Calculated properties

Formula & Symmetry & Theory & Energy of mixing from Al4Ti3O12 and Al4Zr3O12 in the R-3 structure [meV/atom] \\
\hline
aluminum zirconium titanium oxide Al4Zr2TiO12 & R-3 & PBEsol & 30.38 \\